First-principles data

Q: What does DD-PBE0 on HSE06 geometries give for a pair made of a Nb-for-Zr substitution and a missing O atom in monoclinic zirconia (P21/c) (charge +2, spin 1/2, on the O site with 3 Zr at a mean 2.09 Å, about C1 symmetry, nucleus: Zr with 6 O at 2.04 to 2.24 Å, 3.57 Å from the atom with the most spin) (remark: hardly checked against measurements for such a metal; the isotropic part lacks core polarization)?
A: The axial ⁹¹Zr hyperfine coupling b (A∥ = a + 2b) is -2.41 MHz.